Tm2Mo2C3 (C2/m), (001) surface, ending in Tm over C by DFT (r2SCAN) -> change in distance of the outermost Tm atoms from the slab midplane on relaxation -0.12 Å
Sr2Ta2O7 (Cmc21), (010) surface, ending in Sr over O by DFT (r2SCAN) -> change in distance of the outermost Sr atoms from the slab midplane on relaxation -0.65 Å
orthorhombic C6H12Cl2GeSe2 (Cmc2_1), (1 1 0) facet, Cl termination above Cl, Ge, H, CH2, 2 H, H, C, CSe and H by r2SCAN+rVV10 -> change in distance of the outermost Cl atoms from the slab midplane on relaxation -0.08 Å
monoclinic Sr-In-Ga compound Sr2InGa2 (C2/m), (2 0 -1) facet, Sr termination above SrGa by DFT (r2SCAN) -> change in distance of the outermost Sr atoms from the slab midplane on relaxation -0.01 Å
orthorhombic BaMn3(PO4)3 (Imma), (1 1 0) facet, a half-occupied layer of Mn termination above O by DFT (r2SCAN) -> change in distance of the outermost Mn atoms from the slab midplane on relaxation -0.77 Å
trigonal rubidium platinum carbide Rb2PtC2 (P-3m1), (21-30) facet, Rb termination above PtC2 by DFT (r2SCAN) -> change in distance of the outermost Rb atoms from the slab midplane on relaxation -0.05 Å
monoclinic chromium vanadium telluride Cr2VTe4 (C2/m), (1 0 0) facet, a half-occupied layer of V termination above Te by DFT (r2SCAN) -> change in distance of the outermost V atoms from the slab midplane on relaxation -0.33 Å
orthorhombic DyFe2SiC (Cmcm), (1 1 2) facet, Fe termination above Si by DFT (r2SCAN) -> change in distance of the outermost Fe atoms from the slab midplane on relaxation -0.14 Å
Magnéli phase V8O15, (0 0 1) facet, O termination above V2O, O and O by DFT (r2SCAN) -> change in distance of the outermost O atoms from the slab midplane on relaxation 0.41 Å
orthorhombic Zr4BN2 (Cmcm), (1 0 0) facet, Zr4BN2 termination above Zr4BN2 by DFT (r2SCAN) -> change in distance of the outermost B atoms from the slab midplane on relaxation -0.29 Å, change in distance of the outermost N atoms from the slab midplane on relaxation -0.18 Å
Mg5In5Ga2 (C2/m), (31-3) surface, ending in Mg5In5Ga2 over Mg5In5Ga2 by DFT (r2SCAN) -> change in distance of the outermost Mg atoms from the slab midplane on relaxation -0.06 Å, change in distance of the outermost Ga atoms from the slab midplane on relaxation -0.19 Å
orthorhombic Ca-Ga compound Ca3Ga5 (Cmcm), (1 0 0) facet, Ca3Ga5 termination above Ca3Ga5 by DFT (r2SCAN) -> change in distance of the outermost Ca atoms from the slab midplane on relaxation 0.08 Å